Simulation summary

1. PtIr4V5 (space group P4/mmm): SevenNet-l3i5 (machine-learned potential) bulk modulus K 266 GPa
2. Al8RhNi3 (space group Pm-3m): MACE-MPA-0 (machine-learned potential) bulk modulus K 103 GPa
3. Y4AgIn (space group P4/mmm): PBEsol bulk modulus K 56 GPa
4. ZnBeTeS (space group Cm): r2SCAN bulk modulus K 68 GPa